hafnium monocarbide [Fm-3m], Pd dissolved, rich limits from the elemental reference phases or the onset of spontaneous vacancy formation, neglecting secondary compound phases; optB86b-vdW on r²SCAN geometries (remark: the same calculation in r2SCAN missed its lab check; this route is in doubt); equilibrium activation energy of diffusion by Hf vacancies, from its most stable site (Hf-rich): 13.86 eV; equilibrium activation energy of diffusion by Hf vacancies, from its most stable site (C-rich): 10.32 eV